Compound  System  Method  Remark  Result
gaseous HfEt(NMe2)2  name: bis(dimethylamido)(ethyl)hafnium  binary-encounter-Bethe (BEB) theory on G0W0 levels//ωB97X-D3(BJ)  not checked against measurements  total electron-impact ionization cross section at the peak 30.0 Å²; electron ionization (EI) cross-section peak energy 69 eV
gaseous SiMe2(iBu)  name: isobutyldimethylsilicon  binary-encounter-Bethe (BEB) theory on Hartree-Fock orbitals with an ωB97M-V threshold  this method missed its lab check  total electron-impact ionization cross section at the peak 20.1 Å²
gaseous PdO  name: palladium monoxide  binary-encounter-Bethe (BEB) theory on G0W0 levels//ωB97X-D3(BJ)  not checked against measurements  total electron-impact ionization cross section at the peak 8.56 Å²; electron ionization (EI) cross-section peak energy 84 eV
gaseous CoCp(CO)2  name: dicarbonyl(cyclopentadienyl)cobalt  binary-encounter-Bethe (BEB) theory on G0W0 levels//ωB97X-D3(BJ)  not checked against measurements  total electron-impact ionization cross section at the peak 21.5 Å²; electron ionization (EI) cross-section peak energy 88 eV
gaseous Pt(MeCp)Me  name: methyl(methylcyclopentadienyl)platinum  binary-encounter-Bethe (BEB) theory on G0W0 levels//ωB97X-D3(BJ)  not checked against measurements; a ground state's spin is unsure  total electron-impact ionization cross section at the peak 27.0 Å²; electron ionization (EI) cross-section peak energy 70 eV
gaseous Me2O  name: dimethyl ether  binary-encounter-Bethe (BEB) theory on G0W0 levels//ωB97X-D3(BJ)  this method missed its lab check  total electron-impact ionization cross section at the peak 7.85 Å²
gaseous ScBr2(NH2)  name: amidodibromoscandium  binary-encounter-Bethe (BEB) theory on G0W0 levels//ωB97X-D3(BJ)  not checked against measurements  total electron-impact ionization cross section at the peak 15.2 Å²; electron ionization (EI) cross-section peak energy 64 eV
gaseous Ir(allyl)(CO)2  name: (allyl)dicarbonyliridium  binary-encounter-Bethe (BEB) theory on G0W0 levels//ωB97X-D3(BJ)  not checked against measurements  total electron-impact ionization cross section at the peak 21.3 Å²; electron ionization (EI) cross-section peak energy 77 eV
gaseous Hf(OMe)4(OMe2)  name: (dimethyl ether)tetramethoxohafnium  binary-encounter-Bethe (BEB) theory on G0W0 levels//ωB97X-D3(BJ)  not checked against measurements  total electron-impact ionization cross section at the peak 32.9 Å²; electron ionization (EI) cross-section peak energy 80 eV
gaseous MgEt2  name: diethylmagnesium  binary-encounter-Bethe (BEB) theory on Hartree-Fock orbitals with an ωB97M-V threshold  this method missed its lab check  total electron-impact ionization cross section at the peak 15.0 Å²
gaseous CoF(CO)2  name: dicarbonylfluorocobalt  binary-encounter-Bethe (BEB) theory on G0W0 levels//ωB97X-D3(BJ)  not checked against measurements  total electron-impact ionization cross section at the peak 11.0 Å²; electron ionization (EI) cross-section peak energy 108 eV
gaseous SiH2(vinyl)  name: dihydrido(vinyl)silicon  binary-encounter-Bethe (BEB) theory on G0W0 levels//ωB97X-D3(BJ)  this method missed its lab check  total electron-impact ionization cross section at the peak 9.72 Å²